Q: What does r2SCAN give for Pd2Ni2VHf2As4 (space group Pm)?
A: The Hf 5d orbital occupancy per atom is 3.1, the occupied Hf 5d band center relative to the Fermi level is -3.25 eV, the V 3d orbital occupancy per atom is 3.9, the occupied V 3d band center relative to the Fermi level is -1.80 eV, the Ni 3d orbital occupancy per atom is 8.9 and the occupied Ni 3d band center relative to the Fermi level is -2.32 eV.

Task: estimate the r2SCAN result for Zr2NpNa3S6 (space group C2/m).
Answer: average volume per atom 21.1 Å3/atom